DFT results

the gas-phase reaction Nb(SiH3)F4 → NbF4 + SiH3 was studied in ωB97M-V//PBE0-D3(BJ) (remark: not checked against measurements), where its Gibbs free energy of reaction at 700 K and 1 bar equals 61 kJ/mol.